DFT results

At the DFT-PBEsol level, La2RhAu (R3m) shows an elastic modulus C13 of 58.05 GPa, an elastic modulus C33 of 100.1 GPa, an elastic modulus C44 of 29.69 GPa, an unscreened plasma energy averaged over polarisation directions of 2.606 eV, a bare in-plane plasma frequency ωp,ab of 2.693 eV and an intraband plasma frequency ωp (E ∥ c) of 2.422 eV.